Crystal, Symmetry, System, Functional, Remark, Result
aqueous cleavage of the B-O bond of BF2-OSi(OH)3 (a cluster model of borosilicate glass) by HO2⁻ (keeping its O-O bond), -, "associative attack at 1 molar etchant, with 3 more water molecules included explicitly", ωB97M-V/C-PCM//B3LYP-D4, "this method missed its lab check; rough, as its top isn't a saddle", "effective activation Gibbs energy at 25 °C (maximum rise above the lowest preceding minimum, reactants included) 113.4 kJ mol⁻¹; log10(k_Eyring/s⁻¹) per bond at 25 °C with 1 mol/L etchant -7.1"
monoclinic zirconium dioxide, "P21/c, monoclinic", "magnesium-magnesium pair (Mg_{Zr}–Mg_{Zr}), charge state -2", r²SCAN, -, Bader partial charge q on one oxygen atom lying 1.2 Å from the defect center -1.42 e; Bader partial charge q on one oxygen atom lying 1.9 Å from the defect center -0.73 e; Bader partial charge q on one oxygen atom lying 2.4 Å from the defect center -1.34 e; Bader partial charge q on one oxygen atom lying 2.7 Å from the defect center -1.39 e; Bader partial charge q on one oxygen atom lying 2.9 Å from the defect center -1.35 e; average Bader charge of 2 O atoms 3.0 Å from the defect center -1.35 e
the gas-phase protolysis Pt(MeCp)(CH3)3 + CH3SH → Pt(CH3S)(CH3)3 + MeCpH, -, MeCpH: 1-methylcyclopentadiene, ωB97X-D3(BJ), -, "bond length r(Pt–C) (reactant 1, reacting bond) 2.31 Å; MBO(Pt–C) for the reacting bond in the first reactant 1.36; q(Pt) (Hirshfeld, reactant 1) 0.49 e; second reactant's reacting H–S bond length 1.34 Å; Mayer bond order of the reacting H-S bond in the second reactant 0.98"
zinc-blende gallium arsenide, -, "vacancy-selenium pair (V_{Ga}–Se_{As}), charge -2, atom: Ga with 3 As at 2.45 to 2.46 Å and 1 Se at 2.48 Å, 2.5 Å from the defect", PBEsol ΔSCF on r2SCAN geometries, "such values missed their lab check, which had only other elements; one k-point can split like atoms by about 0.3 eV", Ga 2p binding energy shift with respect to the pristine bulk -0.19 eV
single Mo adatom on bare C54-TiSi2(001), -, -, rev-vdW-DF2, "the same calculation in r2SCAN+rVV10 missed its lab check on metal adatoms; the adatom is metastable, as it's lower once it enters or rearranges the surface; the thin slab distorts; the surface is metastable, as it has a lower form", "adatom adsorption energy, E_ads = E(slab+atom) − E(slab) − E(atom) -4.812 eV"
rhombohedral YOF, R-3m, "interstitial Li, with the pure elements as reservoirs", r2SCAN with HSE06 band edges, a lower state may be missing; not checked against measurements, E_form (EF at midgap) -0.50 eV; stable charge state q at midgap EF 1 e
TiN(111) with a full NH adlayer extending the nitrogen sublattice, -, "S atom (in F4S, which has no bond to the surface; bonded to 4 F) of reacted SF6 (split into F4S (with no bond to the surface) and 2 × F (on Ti)), adsorbate coverage of 1.08 per nm²", r2SCAN on r2SCAN+rVV10 geometries, an idealized termination; other products may be lower, initial-state Bader charge of S (no core hole) 2.60 e
zinc-blende SiGe, -, "technetium incorporated on the silicon sublattice, an ordered alloy, charge 0, spin 1/2, about D2d symmetry, nucleus: Tc with 4 Ge at 2.42 to 2.43 Å, part of the defect and with the most spin", HSE, "transition-metal guests' couplings missed their lab check; the orbital term is left out, and may be large", A_iso(⁹⁹Tc) -198 MHz; ⁹⁹Tc dipolar hyperfine constant b (A∥ = a + 2b) 98.9 MHz
amorphous In-Ga-Zn oxide (In:Ga:Zn = 1:4:1), -, "O atom (bonded to 2 In and 1 Ga; 3.40 Å from the defect) at an O vacancy holding one H (charge +1; as H on metal; the missing O was bonded to 2 Ga and 1 Zn; nearest metals Ga at 1.9 Å, Ga at 1.9 Å, Zn at 2.3 Å, Zn at 3.6 Å and Zn at 3.7 Å)", HSE06 on r2SCAN geometries, such values missed their lab check; a learned potential made the glass, ¹⁷O NMR quadrupolar coupling parameter C_Q 5.50 MHz
amorphous In-Ga-Zn-O (In:Ga:Zn = 1:1:4), -, "O atom (bonded to 2 In and 1 Ga; 3.08 Å from the defect) at an O vacancy (charge +2; the missing O was bonded to 1 In and 3 Zn; nearest metals Zn at 1.8 Å, Zn at 2.0 Å, Zn at 2.2 Å, In at 2.4 Å and Ga at 3.5 Å)", HSE06 on r2SCAN geometries, such values missed their lab check; a learned potential made the glass, ¹⁷O NMR quadrupolar coupling parameter C_Q 4.45 MHz
reaction 14 Mo2N(s) + Mo(CO)6(g) → 6 Mo2C(s) + 3 MoO2(s) + 14 MoN(s), -, -, optB88-vdW//rev-vdW-DF2, "this method missed its lab check, putting depositions too far uphill", "reaction energy without zero-point or thermal corrections -13.29 eV; ΔG_rxn (200 °C, each gas at 1 bar) -10.69 eV; ΔG_rxn (300 °C, each gas at 1 bar) -10.12 eV; ΔG_rxn (400 °C, each gas at 1 bar) -9.54 eV"
"electron-impact ion-pair formation from the gas-phase TiCl4–tetrahydrofuran adduct, giving TiCl4⁻ and the THF radical cation with the electron scattered", -, thf: tetrahydrofuran, r2SCAN-D4//ωB97X-D3(BJ), not checked against measurements, thermochemical threshold Eth(0 K) 7.05 eV